Calculated properties

Q: What does r2SCAN+rVV10 give for octafluorocyclobutane adsorbed on Si0.5Ge0.5(100), with OH on each dimer's Si and H on its Ge, on alternate sides of the row (0.82 intact molecules per nm²) (remark: one random arrangement of the alloy)?
A: The min. nonbonded d(F···Ge), F in adsorbate, Ge in surface is 3.31 Å and the largest change in carbon-fluorine bond length on adsorption is -0.012 Å.